Computed values

ZnCo₃Fe₇GeO₁₆ in Cm by r²SCAN+U => calculated Eg (direct) 1.12 eV
C28H26O4N8S14 in P-1 by HSE06+D3 => calculated Eg (direct) 2.32 eV, mass density 1.63 g/cc, energy relative to competing phases 316 meV per atom
MgV₂O₆ in C2/m by hybrid DFT (HSE06) => calculated Eg (direct) 4.05 eV
Bi₂ZnTiO₆ in Cm by r²SCAN+D4 => calculated Eg (direct) 2.43 eV
Ge3Se7 in P1 by r²SCAN+rVV10 => calculated Eg (direct) 1.48 eV
zinc-blende CoO by hybrid DFT (HSE06) => calculated Eg (direct) 2.51 eV
Ba₄MnFeWSbO₁₂ in P4₂mc by hybrid DFT (HSE06) => calculated Eg (direct) 2.05 eV
Ti2O3 in C2 by r²SCAN+U => calculated Eg (direct) 1.30 eV
Cu₂InAlSe₂S₂ in P1 by hybrid DFT (HSE06) => calculated Eg (direct) 1.73 eV, calculated Eg (with SOC) 1.71 eV
Pt₂GaSe₅F in Pmmn by r²SCAN+rVV10 => calculated Eg (direct) 0.88 eV
Sr₂Ga₄Al₂O₁₁ in R3̄c by r²SCANh => calculated Eg (direct) 4.84 eV, calculated Eg (with SOC) 4.78 eV, mass density 4.65 g/cc, energy relative to competing phases 33 meV per atom
Co₃MnSe₄ in Pmn2₁ by r²SCAN+rVV10 => calculated Eg (direct) 0.70 eV
HgMn₃Te₄ in P4̄m2 by hybrid DFT (HSE06) => calculated Eg (direct) 2.18 eV, calculated Eg (with SOC) 2.01 eV
Mo₂SiO₆ in Pnma by DFT (r2SCAN) => calculated Eg (direct) 0.47 eV
Ga3RhO6 in R3 by HSEsol => calculated Eg (direct) 4.10 eV, calculated Eg (with SOC) 3.82 eV, mass density 7.04 g/cc, energy relative to competing phases 31 meV per atom
Ba2Sb2Te5 in P21 by DFT (r2SCAN) => calculated Eg (direct) 1.29 eV
SbCNS₃F₆ in P1̄ by hybrid DFT (HSE06) => calculated Eg (direct) 2.30 eV
Ag₂NiF₄ in Pbam by hybrid DFT (HSE06) => calculated Eg (direct) 2.96 eV, mass density 6.00 g/cc, energy relative to competing phases -4 meV per atom
CdFe₂OTe₃ in Pmc2₁ by hybrid DFT (HSE06) => calculated Eg (direct) 1.02 eV, calculated Eg (with SOC) 0.80 eV
Cu₃Sn₂O₅ in P1 by HSE06+D3 => calculated Eg (direct) 2.31 eV, mass density 6.38 g/cc
Sc₂Be₂C₂S in P6₃/mmc by hybrid DFT (HSE06) => calculated Eg (direct) 2.29 eV
La2FeS4 in P21/m by HSE06+D3 => calculated Eg (direct) 1.31 eV, mass density 4.91 g/cc [experiment: La2FeS4 (monoclinic superstructure): density 4.98 g/cm³ (X-ray density, X-ray diffraction)]
CrP2O7 in P21/c by r²SCAN+U => calculated Eg (direct) 0.67 eV
NaMo₃Se₃ in P6₃/m by hybrid DFT (HSE06) => calculated Eg (direct) 0.47 eV